Simulation summary

DFT (PBE) run on monoclinic PdPt3Si4 (Pm) finished: mean distance from the Pd site to its 10 nearest neighbours = 2.691 Å
DFT (PBE) run on monoclinic Pd2Pt2GeSi3 (Pm) finished: mean distance from the Pd site to its 10 nearest neighbours = 2.708 Å